- hexagonal diamond Si in P63/mmc, (10-11) surface plane, slab thickness 7.3 Å, H-passivated: LDA VBM depth below vacuum 4.87 eV
- D019 Co3Mo, point defect Pb_Co, 1 in every 18 substituted: r2SCAN (remark: doubtful) substitution energy 2.81 eV
- MgZnSn in Cmc21, In substituting for Zn, 1 in 8: LDA average DOS within approximately ±0.4 eV of the Fermi level 0.304 states/eV per atom
- trigonal BiSnAu in P3m1, (11-20) surface plane, 10.5-Å-thick slab: r2SCAN average DOS within approximately ±0.2 eV of the Fermi level 0.403 states/eV per atom
- tetragonal CdSnSe2 in P4/mmm, (110) surface plane, 11.6-Å-thick slab: WC workfunction 4.29 eV
- trigonal TiZr3As4 in P3m1, (11-20) surface plane, 9.3-Å-thick slab: MACE-MPA-0 (machine-learned potential) surface energy 1.32 J/m²
- orthorhombic AlIn3P2Sb2 in Amm2: BEEF-vdW (remark: doubtful: it includes the strain energy of another functional's geometry) ΔH_f -0.14 eV atom⁻¹
- KTaO3 in Pm-3m, neutral O interstitial, 40-atom cell: HSE06 calculated width of the largest electronic gap close to E_F 3.169 eV, calculated electronic gap between occupied and empty levels 3.169 eV [observed: KTaO3 (Pm-3m): band gap = 3.6 eV (n-type)]
- TaW4 in I4/m, (100) surface, 7.1 Å film: r2SCAN surface energy 3.86 J/m²
- tetragonal TlNaO2 in I41/amd: HSE06 ΔH_f -1.01 eV atom⁻¹
- Sr2RuGa3 in P63/mmc, (10-10) surface, 5.0 Å film: r2SCAN average DOS within approximately ±0.2 eV of the Fermi level 0.733 states/eV per atom
- cubic Al16Rh7Ti6 in Fm-3m, point defect Ni_Rh (site 1 of 2), 1 in every 7 substituted: r2SCAN cell length a 12.00 Å, average distance from the dopant site to its 8 nearest neighbors 2.453 Å, per-atom volume change ΔV/V_0 -1.045 %